[r2SCAN+rVV10 with HSE06 band edges] GaAlSb2 (P-4m2), Fe on Al's site, an ordered alloy, in the growth that favours it most, with chemical potentials relative to the elements of -0.1 eV for Fe and -0.48 eV for Al (remark: not checked against measurements): defect formation energy ΔHD,q (q = 0, EF = EV) = 1.43 eV, defect formation energy ΔHD,q (q = -1, EF = EV) = 1.94 eV, defect formation energy ΔHD,q (q = -2, EF = EV) = 3.21 eV, ΔHf (EF = E_VBM + Eg/2) = 1.40 eV
[DFT (r2SCAN)] reduced-density amorphous InGaZnO4 (ρ = 5.24 g cm⁻³), 9 non-hydroxyl O atoms (those within 4 Å of the defect) at interstitial H (charge -1; as a hydroxyl; nearest metals Zn at 2.5 Å, Zn at 2.6 Å, In at 2.8 Å, Ga at 2.9 Å and Zn at 3.1 Å) (remark: not checked against measurements; a learned potential made the glass; the structure isn't a minimum in HSE06; metals trap two of the electrons, and in HSE06 such forms are almost never as stable as charge +1; without the cell's charged background, about 0.2 eV higher per unit of positive charge): mean O 1s binding energy shift in the initial-state approximation, relative to the same atoms without the defect = -0.11 eV
[harmonic transition-state theory on r2SCAN+rVV10//rev-vdW-DF2] the reaction AlHI* → AlH* + I* on Al-terminated NiAl(100) (remark: the same calculation in rev-vdW-DF2 missed its lab check on barriers): log10 kf(200 °C) in s⁻¹ = 10.1, log10 kf(300 °C) in s⁻¹ = 10.5, log10 kf(400 °C) in s⁻¹ = 10.7, log10 of the reverse rate constant in s⁻¹ at 300 °C, per site at unit coverages = 5.8
[HSE06 + transition-state theory with a kT/h prefactor] O-vacancy center near the dielectric/semiconductor interface of HfO2/SiO2/s-Si0.5Ge0.5(001) (strained to Si), 0.3 Å into the Si0.5Ge0.5 from interface 1, the upper (001) face of Si0.5Ge0.5 against SiO2, total charge 0, reaction: Si-Si + H2O → Si-OH + H-Si (remark: one path at one site in one model; not checked against measurements): log10 of the backward rate constant in s⁻¹, including ZPE correction, at 125 °C = -6.8, log10 of the backward rate constant in s⁻¹, including ZPE correction, at 400 °C = 1.5
[HISS] O-site C with added H close to the a-Al2O3/a-InGa3Zn2O8 interface, at a depth of 5.9 Å in amorphous InGa3Zn2O8 from interface 1 (remark: one site in one model; the glass itself may hold the carrier; the passivant doesn't stay bonded at the defect; includes a wider rearrangement of the stack; an unsure charge correction; its depth differs with its charge; the same calculation in HSE06 missed its lab check): +7/+5 CTL referenced to the VBM of amorphous InGa3Zn2O8 = 3.58 eV
[RPBE//rev-vdW-DF2] reaction Hf(N(CH3)2)2(NH2)(Cp)* → Hf(N(CH3)2)(NH2)(Cp)* + N(CH3)2* on Hf/N-terminated HfN(100) (remark: this method puts whole depositions too far uphill): ΔE of reaction with adsorbates at infinite separation = -0.73 eV
[DFT-LDA] polar orthorhombic (Pca21) Hf0.5Zr0.5O2 with Ba on 3.12% of the cation sites and W on 3.12% of the cation sites, stress-free, one quasi-random Hf15Zr15BaWO64 cell: mean static dielectric constant at fixed strain = 24.6, long-axis (a) static dielectric constant, strain-clamped = 21.7, clamped static relative permittivity along b = 27.3, κ along the polar axis c (static, fixed strain) = 24.9
[PBEsol ΔSCF on r2SCAN+rVV10 geometries] low-cristobalite SiO2(101) covered with OCH3 at an areal density of 4.9 nm⁻², surface O atom (bonded to Si, and to C of the adsorbate; 1.3 Å below the adsorbate-free surface's top heavy atom) beside reacted CO (turned into C2H3O (with CH3 from the slab, on O)), at a coverage of 0.61/nm² (remark: its lab check passed, but had no case like this; other products may be lower): O 1s core-level binding energy (CLBE, from the surface's pre-adsorption vacuum level, aligned to one measured peak) = 537.57 eV, O 1s core-level shift with respect to the substrate line = 0.71 eV
[DFT (r2SCAN)] molybdenum disilicide (I4/mmm), substitutional zirconium impurity at the molybdenum site (remark: not checked against measurements; may not be converged with the cell's size): heat of solution of zirconium (references: bulk Zr and bulk Mo) = 1.33 eV
[r2SCAN+rVV10] amorphous LaAlO3, reaction La-O + H2 → La-H + H-O of one molecule with one La-O bond, at one 2.64 Å bond picked as typical, with the attacked La bonded to 7 O, and the leaving O to 2 Al and 1 La at angles of 92° and 113° to the bond (remark: not checked against measurements; a learned potential made the glass; other bonds change too; the search is unsure in glasses with a metal): initial-state energy (molecule next to the bond) referenced to the free gas and the bare glass = 0.12 eV
[ωB97X-D3(BJ)] homogeneous gas reaction InF3 + SiF2 → In(SiF3)F2 (bond insertion): Hirshfeld charge on In in the product = 0.73 e, Hirshfeld charge on Si in the product = 0.49 e
[transition-state theory on rev-vdW-DF2 with r2SCAN+rVV10's prefactor] single Zn adatom on Ge(100)-(2×1):H (1 H per Ge dimer atom) (remark: the same calculation in r2SCAN+rVV10 missed its lab check on barriers): jump rate per path in the next-easiest direction after the easiest at 25 °C = 1e+11 s⁻¹, jump rate per path in the next-easiest direction after the easiest at 100 °C = 2.2e+11 s⁻¹